Calculated properties

Crystal  Space group  Case  Theory  Result
Li2Se2  P-1  -  r2SCAN  V/N 21 A^3/atom
La2PtO4  Cmce  gap: HSE06, wavelength: 193, thickness: 500  r2SCAN  computed Kane energy at the minimum direct band gap 0.00 eV
Sr3Nb4O12  Im-3m  -  r2SCAN  theoretical density 5.36 g cm⁻³; formation energy ΔEcp relative to the most competing phases 3 meV per atom; atomisation energy per atom 6.56 eV per atom; D(EF) 0.19 per eV per atom
Cu2ZnSiTe2Se2  C2  -  AMSET without the carriers' screening of phonons (r²SCAN's bands fitted to HSE06's, with spin-orbit coupling)  Seebeck coefficient calculated with AMSET at 600 K and an electron concentration of 10¹⁹ cm⁻³ -259 μV K⁻¹; intrinsic electron–polar-phonon scattering rate at 600 K 33.1 per ps; relative contribution of polar optical phonons to electron scattering in the pure crystal at 600 K 87 %
NaDyCu6O8  Pm-3  -  HSE06  highest Γ-point phonon frequency without LO–TO splitting (HSE06) 603 cm-1; HSE06 integrated intensity of the strongest infrared band 3779 km/mol per formula unit; HSE06 total integrated infrared absorption intensity per unit volume 44.65 km/mol per Å³; HSE06-calculated ratio of the strongest infrared line's strength to the summed strength of all lines 50 %
Gd4Te7  P-4m2  -  r²SCAN+rVV10  formation energy per atom -1.5 eV per atom
Gd3SbO3  C2/m  -  r2SCAN  magnetic moment per atom 0.0 μ_B/atom
MgGa2SnN4  Pc  -  r²SCAN+rVV10  magnetic moment per atom 0.0 μ_B/atom
Cu2Ga2TeSe3  C2  -  HSE06  computed minimum vertical gap between the valence and conduction bands 1.35 eV
TlSn2Se3 (10-11)  P-3m1  -  r²SCAN+rVV10  work function Φ 4.5 eV
chalcopyrite CuGaTe2  -  -  r²SCANh  static dielectric constant 12
AgMnVO4  Pnma  -  r²SCAN+U  wavenumber of the softest optical phonon 47 cm-1